Computed values

amorphous In-Ga-Zn oxide (In:Ga:Zn = 5:1:3), O atom (bonded to 3 In and 1 Zn; 3.56 Å from the defect) at an O vacancy (charge 0; the missing O was bonded to 2 In and 1 Zn; nearest metals In at 1.4 Å, In at 2.1 Å, Zn at 2.2 Å, In at 3.2 Å and Zn at 3.3 Å)
functional: DFT-r2SCAN
remark: not checked against measurements; a learned potential made the glass; with the core hole its sign may differ
initial-state ΔBE(O 1s) vs. the O mean in the defect-free film: 0.02 eV
initial-state chemical shift of the O 1s XPS binding energy from the same atom's defect-free value: -0.08 eV

InGaZnO₄ in the amorphous phase, O atom (bonded to 2 In and 1 Ga; 2.79 Å from the defect) at interstitial H (charge +1; as a hydroxyl; nearest metals In at 2.3 Å, Ga at 2.4 Å, In at 2.5 Å, Ga at 2.6 Å and Ga at 2.9 Å)
functional: DFT-r2SCAN
remark: not checked against measurements; a learned potential made the glass; without the cell's charged background, about 0.2 eV higher per unit of positive charge; with the core hole its sign may differ
initial-state ΔBE(O 1s) vs. the O mean in the defect-free film: 0.02 eV
initial-state chemical shift of the O 1s XPS binding energy from the same atom's defect-free value: 0.28 eV

amorphous In-Ga-Zn oxide (In:Ga:Zn = 10:1:1), O atom (bonded to 4 In; 3.61 Å from the defect) at interstitial H (charge -1; as H on metal; nearest metals In at 1.8 Å, In at 1.9 Å, Ga at 3.1 Å, Ga at 3.3 Å and In at 3.3 Å)
functional: DFT-r2SCAN
remark: not checked against measurements; a learned potential made the glass; usually not the lowest form at this charge; includes a lasting rearrangement of the glass; without the cell's charged background, about 0.2 eV higher per unit of positive charge; with the core hole its sign may differ
initial-state ΔBE(O 1s) vs. the O mean in the defect-free film: -0.01 eV
initial-state chemical shift of the O 1s XPS binding energy from the same atom's defect-free value: -0.11 eV

amorphous oxide with a metal composition of In:Ga:Zn = 2:3:1, O atom (bonded to 2 In, 1 Ga and 1 Zn; 3.51 Å from the defect) at interstitial H (charge +1; as a hydroxyl; nearest metals Ga at 2.6 Å, Zn at 2.6 Å, Ga at 2.6 Å, Ga at 2.9 Å and Ga at 3.3 Å)
functional: DFT-r2SCAN
remark: not checked against measurements; a learned potential made the glass; without the cell's charged background, about 0.2 eV higher per unit of positive charge; with the core hole its sign may differ
initial-state ΔBE(O 1s) vs. the O mean in the defect-free film: 0.16 eV
initial-state chemical shift of the O 1s XPS binding energy from the same atom's defect-free value: 0.12 eV

amorphous indium-zinc oxide (1:3 In:Zn), O atom (bonded to 1 In and 3 Zn; 3.11 Å from the defect) at interstitial H (charge -1; as a hydroxyl; nearest metals In at 2.4 Å, Zn at 2.5 Å, Zn at 2.6 Å, Zn at 2.8 Å and Zn at 2.9 Å)
functional: DFT-r2SCAN
remark: not checked against measurements; a learned potential made the glass; it may ionize in a larger cell; metals trap two of the electrons, and in HSE06 such forms are almost never as stable as charge +1; includes a lasting rearrangement of the glass; without the cell's charged background, about 0.2 eV higher per unit of positive charge; with the core hole its sign may differ
initial-state ΔBE(O 1s) vs. the O mean in the defect-free film: 0.10 eV
initial-state chemical shift of the O 1s XPS binding energy from the same atom's defect-free value: -0.36 eV

amorphous oxide with a metal composition of In:Ga:Zn = 1:3:2, O atom (bonded to 1 In, 1 Ga and 1 Zn; to 2 In and 1 Zn without the defect; 2.48 Å from the defect) at interstitial H (charge -1; as H on metal; nearest metals Zn at 1.7 Å, In at 1.8 Å, Ga at 2.8 Å, In at 3.2 Å and Zn at 3.2 Å)
functional: DFT-r2SCAN
remark: not checked against measurements; a learned potential made the glass; the structure isn't a minimum in HSE06; usually not the lowest form at this charge; without the cell's charged background, about 0.2 eV higher per unit of positive charge; with the core hole its sign may differ
initial-state ΔBE(O 1s) vs. the O mean in the defect-free film: -0.98 eV
initial-state chemical shift of the O 1s XPS binding energy from the same atom's defect-free value: -0.02 eV

amorphous indium-zinc oxide (1:1 In:Zn), O atom (bonded to 3 In and 1 Zn; to 2 In and 2 Zn without the defect; 2.73 Å from the defect) at an O vacancy holding two H (charge 0; as two H on metals; the missing O was bonded to 2 In and 1 Zn; nearest metals Zn at 1.9 Å, In at 2.0 Å, In at 2.1 Å, In at 3.1 Å and In at 3.4 Å)
functional: DFT-r2SCAN
remark: not checked against measurements; a learned potential made the glass; includes a lasting rearrangement of the glass; with the core hole its sign may differ
initial-state ΔBE(O 1s) vs. the O mean in the defect-free film: 0.17 eV
initial-state chemical shift of the O 1s XPS binding energy from the same atom's defect-free value: 0.02 eV

amorphous In-Ga-Zn oxide (In:Ga:Zn = 1:2:1), O atom (bonded to 2 In, 1 Ga and 1 Zn; 3.96 Å from the defect) at interstitial H (charge -1; as H on metal; nearest metals Zn at 1.6 Å, In at 1.9 Å, Ga at 2.8 Å, In at 2.9 Å and In at 2.9 Å)
functional: DFT-r2SCAN
remark: not checked against measurements; a learned potential made the glass; usually not the lowest form at this charge; without the cell's charged background, about 0.2 eV higher per unit of positive charge; with the core hole its sign may differ
initial-state ΔBE(O 1s) vs. the O mean in the defect-free film: -0.28 eV
initial-state chemical shift of the O 1s XPS binding energy from the same atom's defect-free value: 0.01 eV

amorphous In-Ga-Zn oxide (In:Ga:Zn = 2:1:2), O atom (bonded to 2 In and 1 Zn; 2.48 Å from the defect) at interstitial H (charge -1; as H on metal; nearest metals In at 1.8 Å, Zn at 1.8 Å, In at 3.0 Å, Zn at 3.1 Å and Zn at 3.2 Å)
functional: DFT-r2SCAN
remark: not checked against measurements; a learned potential made the glass; usually not the lowest form at this charge; without the cell's charged background, about 0.2 eV higher per unit of positive charge; with the core hole its sign may differ
initial-state ΔBE(O 1s) vs. the O mean in the defect-free film: -0.61 eV
initial-state chemical shift of the O 1s XPS binding energy from the same atom's defect-free value: -0.23 eV

amorphous In-Ga-Zn oxide (In:Ga:Zn = 1:3:6), O atom (bonded to 2 Ga and 1 Zn; 2.03 Å from the defect) at an O vacancy (charge +2; the missing O was bonded to 1 Ga and 2 Zn; nearest metals Ga at 1.8 Å, Zn at 2.6 Å, Zn at 3.0 Å, Zn at 3.3 Å and Zn at 3.5 Å)
functional: DFT-r2SCAN
remark: not checked against measurements; a learned potential made the glass; includes a lasting rearrangement of the glass; without the cell's charged background, about 0.2 eV higher per unit of positive charge; with the core hole its sign may differ
initial-state ΔBE(O 1s) vs. the O mean in the defect-free film: 0.31 eV
initial-state chemical shift of the O 1s XPS binding energy from the same atom's defect-free value: 0.55 eV

amorphous gallium-zinc oxide (5:1 Ga:Zn), O atom (bonded to 3 Ga; 3.56 Å from the defect) at an O vacancy (charge +2; the missing O was bonded to 4 Ga; nearest metals Ga at 1.9 Å, Ga at 2.1 Å, Ga at 2.2 Å, Ga at 2.4 Å and Ga at 3.6 Å)
functional: DFT-r2SCAN
remark: not checked against measurements; a learned potential made the glass; without the cell's charged background, about 0.2 eV higher per unit of positive charge; with the core hole its sign may differ
initial-state ΔBE(O 1s) vs. the O mean in the defect-free film: 0.20 eV
initial-state chemical shift of the O 1s XPS binding energy from the same atom's defect-free value: 0.19 eV

amorphous indium-gallium oxide (1:2 In:Ga), O atom (bonded to 2 In and 1 Ga; to 2 In and 2 Ga without the defect; 2.31 Å from the defect) at an O vacancy holding two H (charge +2; as one H on metal and a hydroxyl; the missing O was bonded to 1 In and 2 Ga; nearest metals Ga at 1.8 Å, In at 2.1 Å, Ga at 2.2 Å, In at 3.3 Å and Ga at 3.6 Å)
functional: DFT-r2SCAN
remark: not checked against measurements; a learned potential made the glass; the structure isn't a minimum in HSE06; without the cell's charged background, about 0.2 eV higher per unit of positive charge; with the core hole its sign may differ
initial-state ΔBE(O 1s) vs. the O mean in the defect-free film: 0.13 eV
initial-state chemical shift of the O 1s XPS binding energy from the same atom's defect-free value: 0.12 eV

amorphous In-Ga-Zn oxide (In:Ga:Zn = 3:1:1), O atom (bonded to 4 In and 1 Ga; to 3 In and 1 Ga without the defect; 3.34 Å from the defect) at interstitial H (charge -1; as a hydroxyl; nearest metals Ga at 2.5 Å, In at 2.7 Å, In at 3.0 Å, In at 3.0 Å and In at 3.3 Å)
functional: DFT-r2SCAN
remark: not checked against measurements; a learned potential made the glass; it may ionize in a larger cell; metals trap two of the electrons, and in HSE06 such forms are almost never as stable as charge +1; includes a lasting rearrangement of the glass; without the cell's charged background, about 0.2 eV higher per unit of positive charge; with the core hole its sign may differ
initial-state ΔBE(O 1s) vs. the O mean in the defect-free film: -0.14 eV
initial-state chemical shift of the O 1s XPS binding energy from the same atom's defect-free value: -0.13 eV

amorphous In-Ga-Zn oxide (In:Ga:Zn = 2:1:3), O atom (bonded to 1 In and 2 Zn; to 2 In and 2 Zn without the defect; 2.00 Å from the defect) at interstitial H (charge -1; as a hydroxyl; nearest metals In at 2.5 Å, Zn at 2.7 Å, In at 2.8 Å, In at 2.8 Å and In at 3.1 Å)
functional: DFT-r2SCAN
remark: not checked against measurements; a learned potential made the glass; it may ionize in a larger cell; metals trap two of the electrons, and in HSE06 such forms are almost never as stable as charge +1; includes a lasting rearrangement of the glass; without the cell's charged background, about 0.2 eV higher per unit of positive charge; with the core hole its sign may differ
initial-state ΔBE(O 1s) vs. the O mean in the defect-free film: -0.48 eV
initial-state chemical shift of the O 1s XPS binding energy from the same atom's defect-free value: -0.03 eV

amorphous oxide with a metal composition of In:Ga:Zn = 1:1:2, O atom (bonded to 1 Ga and 2 Zn; 3.05 Å from the defect) at an O vacancy (charge 0; the missing O was bonded to 1 In, 1 Ga and 1 Zn; nearest metals Ga at 1.4 Å, In at 1.8 Å, Zn at 2.4 Å, Zn at 3.2 Å and Zn at 3.3 Å)
functional: DFT-r2SCAN
remark: not checked against measurements; a learned potential made the glass; with the core hole its sign may differ
initial-state ΔBE(O 1s) vs. the O mean in the defect-free film: -0.20 eV
initial-state chemical shift of the O 1s XPS binding energy from the same atom's defect-free value: 0.08 eV

amorphous In-Ga oxide (In:Ga = 3:1), O atom (bonded to 4 In; 3.55 Å from the defect) at interstitial H (charge +1; as a hydroxyl; nearest metals Ga at 2.4 Å, In at 2.5 Å, Ga at 2.5 Å, In at 2.6 Å and In at 3.3 Å)
functional: DFT-r2SCAN
remark: not checked against measurements; a learned potential made the glass; without the cell's charged background, about 0.2 eV higher per unit of positive charge; with the core hole its sign may differ
initial-state ΔBE(O 1s) vs. the O mean in the defect-free film: -0.61 eV
initial-state chemical shift of the O 1s XPS binding energy from the same atom's defect-free value: 0.05 eV

amorphous oxide with a metal composition of In:Ga:Zn = 4:2:3, O atom (bonded to 2 In, 1 Ga and 1 Zn; 3.03 Å from the defect) at interstitial H (charge -1; as H on metal; nearest metals In at 1.8 Å, Ga at 2.3 Å, Ga at 2.7 Å, Zn at 2.8 Å and Zn at 3.0 Å)
functional: DFT-r2SCAN
remark: not checked against measurements; a learned potential made the glass; usually not the lowest form at this charge; without the cell's charged background, about 0.2 eV higher per unit of positive charge; with the core hole its sign may differ
initial-state ΔBE(O 1s) vs. the O mean in the defect-free film: 0.05 eV
initial-state chemical shift of the O 1s XPS binding energy from the same atom's defect-free value: 0.06 eV

amorphous gallium-zinc oxide (2:1 Ga:Zn), O atom (bonded to 2 Ga and 1 Zn; 3.38 Å from the defect) at an O vacancy (charge 0; the missing O was bonded to 3 Ga; nearest metals Ga at 1.6 Å, Ga at 1.7 Å, Ga at 2.4 Å, Ga at 2.8 Å and Zn at 3.1 Å)
functional: DFT-r2SCAN
remark: not checked against measurements; a learned potential made the glass; includes a lasting rearrangement of the glass; with the core hole its sign may differ
initial-state ΔBE(O 1s) vs. the O mean in the defect-free film: 0.29 eV
initial-state chemical shift of the O 1s XPS binding energy from the same atom's defect-free value: 0.09 eV

amorphous indium-gallium oxide (2:1 In:Ga), O atom (bonded to 4 In; 3.51 Å from the defect) at an O vacancy (charge 0; the missing O was bonded to 2 In and 1 Ga; nearest metals In at 1.7 Å, In at 1.7 Å, Ga at 2.6 Å, Ga at 3.1 Å and Ga at 3.3 Å)
functional: DFT-r2SCAN
remark: not checked against measurements; a learned potential made the glass; it may ionize in a larger cell; with the core hole its sign may differ
initial-state ΔBE(O 1s) vs. the O mean in the defect-free film: -0.29 eV
initial-state chemical shift of the O 1s XPS binding energy from the same atom's defect-free value: -0.39 eV

amorphous oxide with a metal composition of In:Ga:Zn = 2:1:1, O atom (bonded to 1 In, 1 Ga and 1 Zn; 2.45 Å from the defect) at an O vacancy holding two H (charge 0; as two H on metals; the missing O was bonded to 1 In, 1 Ga and 2 Zn; nearest metals In at 1.9 Å, Ga at 2.0 Å, Zn at 2.1 Å, Zn at 2.2 Å and Zn at 3.6 Å)
functional: DFT-r2SCAN
remark: not checked against measurements; a learned potential made the glass; with the core hole its sign may differ
initial-state ΔBE(O 1s) vs. the O mean in the defect-free film: -0.05 eV
initial-state chemical shift of the O 1s XPS binding energy from the same atom's defect-free value: 0.07 eV

amorphous gallium-zinc oxide (1:1 Ga:Zn), O atom (bonded to 2 Ga and 1 Zn; 3.27 Å from the defect) at an O vacancy (charge +2; the missing O was bonded to 1 Ga and 2 Zn; nearest metals Ga at 1.8 Å, Zn at 2.1 Å, Zn at 2.2 Å, Ga at 3.2 Å and Zn at 3.5 Å)
functional: DFT-r2SCAN
remark: not checked against measurements; a learned potential made the glass; without the cell's charged background, about 0.2 eV higher per unit of positive charge; with the core hole its sign may differ
initial-state ΔBE(O 1s) vs. the O mean in the defect-free film: 0.25 eV
initial-state chemical shift of the O 1s XPS binding energy from the same atom's defect-free value: 0.12 eV

amorphous In-Ga oxide (In:Ga = 1:1), O atom (bonded to 1 In and 2 Ga; 3.08 Å from the defect) at an O vacancy (charge +2; the missing O was bonded to 3 In and 1 Ga; nearest metals In at 2.2 Å, Ga at 2.3 Å, In at 2.5 Å, In at 2.6 Å and Ga at 3.8 Å)
functional: DFT-r2SCAN
remark: not checked against measurements; a learned potential made the glass; without the cell's charged background, about 0.2 eV higher per unit of positive charge; with the core hole its sign may differ
initial-state ΔBE(O 1s) vs. the O mean in the defect-free film: -0.14 eV
initial-state chemical shift of the O 1s XPS binding energy from the same atom's defect-free value: 0.14 eV

amorphous In-Ga-Zn oxide (In:Ga:Zn = 2:2:1), O atom (bonded to 2 In and 1 Ga; 3.47 Å from the defect) at interstitial H (charge -1; as H on metal; nearest metals In at 1.7 Å, In at 3.1 Å, In at 3.2 Å, Ga at 3.4 Å and Ga at 3.5 Å)
functional: DFT-r2SCAN
remark: not checked against measurements; a learned potential made the glass; usually not the lowest form at this charge; includes a lasting rearrangement of the glass; without the cell's charged background, about 0.2 eV higher per unit of positive charge; with the core hole its sign may differ
initial-state ΔBE(O 1s) vs. the O mean in the defect-free film: -0.30 eV
initial-state chemical shift of the O 1s XPS binding energy from the same atom's defect-free value: -0.13 eV

amorphous indium-gallium oxide (1:5 In:Ga), O atom (bonded to 1 In and 2 Ga; to 2 In and 2 Ga without the defect; 2.20 Å from the defect) at an O vacancy holding one H (charge -1; as H on metal; the missing O was bonded to 1 In and 3 Ga; nearest metals Ga at 1.5 Å, Ga at 2.1 Å, Ga at 2.1 Å, In at 2.3 Å and In at 3.5 Å)
functional: DFT-r2SCAN
remark: not checked against measurements; a learned potential made the glass; metals trap two of the electrons, and in HSE06 such forms are almost never as stable as charge +1; without the cell's charged background, about 0.2 eV higher per unit of positive charge; with the core hole its sign may differ
initial-state ΔBE(O 1s) vs. the O mean in the defect-free film: 0.11 eV
initial-state chemical shift of the O 1s XPS binding energy from the same atom's defect-free value: -0.20 eV

amorphous Ga-Zn oxide (Ga:Zn = 1:2), O atom (bonded to 1 Ga and 3 Zn; 3.45 Å from the defect) at interstitial H (charge -1; as a hydroxyl; nearest metals Zn at 2.5 Å, Zn at 2.7 Å, Zn at 2.8 Å, Ga at 2.9 Å and Ga at 3.0 Å)
functional: DFT-r2SCAN
remark: not checked against measurements; a learned potential made the glass; it may ionize in a larger cell; metals trap two of the electrons, and in HSE06 such forms are almost never as stable as charge +1; without the cell's charged background, about 0.2 eV higher per unit of positive charge; with the core hole its sign may differ
initial-state ΔBE(O 1s) vs. the O mean in the defect-free film: -0.48 eV
initial-state chemical shift of the O 1s XPS binding energy from the same atom's defect-free value: -0.48 eV

amorphous oxide with a metal composition of In:Ga:Zn = 3:1:2, O atom (bonded to 2 In and 1 Zn; to 2 In and 2 Zn without the defect; 2.79 Å from the defect) at an O vacancy holding one H (charge -1; as H on metal; the missing O was bonded to 2 In and 2 Zn; nearest metals In at 1.3 Å, In at 1.7 Å, In at 2.8 Å, Zn at 3.8 Å and Ga at 3.8 Å)
functional: DFT-r2SCAN
remark: not checked against measurements; a learned potential made the glass; metals trap two of the electrons, and in HSE06 such forms are almost never as stable as charge +1; without the cell's charged background, about 0.2 eV higher per unit of positive charge; with the core hole its sign may differ
initial-state ΔBE(O 1s) vs. the O mean in the defect-free film: -0.67 eV
initial-state chemical shift of the O 1s XPS binding energy from the same atom's defect-free value: -0.55 eV

Ga₂O₃ in the amorphous phase, O atom (bonded to 3 Ga; 3.08 Å from the defect) at an O vacancy holding one H (charge +1; as H on metal; the missing O was bonded to 3 Ga; nearest metals Ga at 1.7 Å, Ga at 2.5 Å, Ga at 2.6 Å, Ga at 3.6 Å and Ga at 3.6 Å)
functional: DFT-r2SCAN
remark: not checked against measurements; a learned potential made the glass; includes a lasting rearrangement of the glass; without the cell's charged background, about 0.2 eV higher per unit of positive charge; with the core hole its sign may differ
initial-state ΔBE(O 1s) vs. the O mean in the defect-free film: -0.21 eV
initial-state chemical shift of the O 1s XPS binding energy from the same atom's defect-free value: -0.01 eV